Computed values

compound & case & theory & remark & bond-breaking Br···H distance [angstrom] & Br-H Mayer bond order (breaking bond) & r_Co–Br (forming bond) [angstrom] & Mayer bond order of the incipient Co···Br bond & r_Co–H (forming bond) [angstrom] & Mayer bond order of the incipient Co···H bond \\
\hline
the transition state of the gas-phase oxidative addition Co(CO)2(NO) + HBr → CoHBr(CO)2(NO) & singlet path & ωB97X-D3(BJ) & spin-contaminated & 1.85 & 0.31 & 2.41 & 0.70 & 1.50 & 0.56 \\